With PBEsol, we obtain for D019 V₃Sn (P6₃/mmc, no. 194) (-1.5% equibiaxial strain in (0001)) a N(E) within ~0.2 eV of EF of 1.409 states/eV per atom, a strain-induced change in total energy of 6.451 meV atom⁻¹ and a mean in-plane normal stress in the tension-positive convention of -4.523 GPa.
With OFR2, we obtain for ZrGe₂ (P6₂22, no. 180) a N(E) within ~0.2 eV of EF of 0.397 states/eV per atom.